Simulation summary

Compound, Symmetry, System, Functional, Remark, Result
Ca3Ni4Sn4, I-43m, "neutral Ni vacancy, 33-atom cell", BEEF-vdW, -, density of electronic states g(E) within roughly 0.4 eV on either side of the Fermi level 0.633 states/eV per atom
HfPtSi, Pnma, "Sc substituting for Hf, 1 in 8", r2SCAN+D3(BJ)+SOC, doubtful: it includes the strain energy of another functional's geometry, substitution energy E_sub -0.22 eV